r2SCAN run on CaCdC2O6 in R-3 finished: formation energy from the elements = -1.99 eV/atom
LAK run on cubic BiCl6K2Rb in Fm-3m finished: formation energy from the elements = -1.77 eV/atom
PBE+D3(BJ) run on rhombohedral MoSTe in R3m finished: formation energy from the elements = -0.60 eV/atom
BLYP run on hexagonal CoNi in P63/mmc finished: formation energy from the elements = 0.00 eV/atom
PBEsol run on trigonal C2SiTi in P3m1 (remark: doubtful: it includes the strain energy of another functional's geometry) finished: formation energy from the elements = -0.10 eV/atom
r2SCAN run on SnGeO4 in Cmmm (remark: doubtful: it includes the strain energy of another functional's geometry) finished: formation energy from the elements = -1.82 eV/atom
rVV10 run on orthorhombic SSeSn2 in Pmn21 finished: formation energy from the elements = -0.54 eV/atom
r²SCAN+D3(BJ) run on SrIn4 in I4/mmm (remark: doubtful: it includes the strain energy of another functional's geometry) finished: formation energy from the elements = -0.42 eV/atom
PBE run on tetragonal PbSeSnTe in P4/mmm finished: formation energy from the elements = -0.37 eV/atom
PBE run on hexagonal CoGe3Tb2 in P6/mmm finished: formation energy from the elements = -0.67 eV/atom
PBE run on trigonal CoNiSn in P3m1 (remark: doubtful) finished: formation energy from the elements = 0.07 eV/atom
rSCAN run on monoclinic GeSi3TaZr3 in Pm (remark: doubtful: it includes the strain energy of another functional's geometry) finished: formation energy from the elements = -0.80 eV/atom
MACE-MPA-0 (machine-learned potential) run on CdZn3 in Pmm2 finished: formation energy from the elements = 0.06 eV/atom
WC run on orthorhombic CoFeMnS4 in Imma (remark: not the ground state; doubtful: it includes the strain energy of another functional's geometry) finished: formation energy from the elements = -0.53 eV/atom
rSCAN run on ZrSi3O8 in P2/m (remark: doubtful: it includes the strain energy of another functional's geometry) finished: formation energy from the elements = -2.98 eV/atom
PBE+D3 run on orthorhombic AgCu3O8 in Amm2 (remark: doubtful: it includes the strain energy of another functional's geometry) finished: formation energy from the elements = 0.08 eV/atom
SevenNet-l3i5 (machine-learned potential) run on trigonal BaIn2O8Si2 in P-3 finished: formation energy from the elements = -2.36 eV/atom
PBE run on CuAlO2 in P3m1 finished: formation energy from the elements = -1.60 eV/atom
PBEsol run on orthorhombic Co11Rh in Pmm2 finished: formation energy from the elements = 0.02 eV/atom
PW91 run on tetragonal Si9Sn in I-4m2 finished: formation energy from the elements = 0.06 eV/atom
PBE run on In2AlP3 in P3m1 finished: formation energy from the elements = -0.34 eV/atom
PBE+D3 run on orthorhombic Na2O4PbSi in Pmmm (remark: doubtful: it includes the strain energy of another functional's geometry) finished: formation energy from the elements = -1.53 eV/atom
PBE run on orthorhombic Ag2BrPPb in Cmmm finished: formation energy from the elements = 0.06 eV/atom
PBEsol run on tetragonal BaHf2O6Sn in P4/mmm finished: formation energy from the elements = -3.01 eV/atom
revTPSS run on cubic SiSn in Pm-3m (remark: doubtful: it includes the strain energy of another functional's geometry) finished: formation energy from the elements = 0.32 eV/atom
PBE run on rhombohedral Mn2NiO6Sn in R3 (remark: not the ground state) finished: formation energy from the elements = -1.32 eV/atom
r²SCAN+D3(BJ) run on CsLiGe2 in Imm2 (remark: doubtful: it includes the strain energy of another functional's geometry) finished: formation energy from the elements = 0.10 eV/atom
PET-MAD-S 1.6 (machine-learned potential) run on cubic Li2MgTl in Fm-3m finished: formation energy from the elements = -0.23 eV/atom
LDA run on monoclinic B3Fe2W in C2/m (remark: doubtful: it includes the strain energy of another functional's geometry) finished: formation energy from the elements = -0.35 eV/atom
PBE run on cubic lead scandium niobate in Fm-3m finished: formation energy from the elements = -2.25 eV/atom
r2SCAN run on W3ZrSi5 in Cm finished: formation energy from the elements = -0.19 eV/atom
r2SCAN run on orthorhombic Ba2Ni4O8Y in Cmmm (remark: doubtful: it includes the strain energy of another functional's geometry) finished: formation energy from the elements = -2.02 eV/atom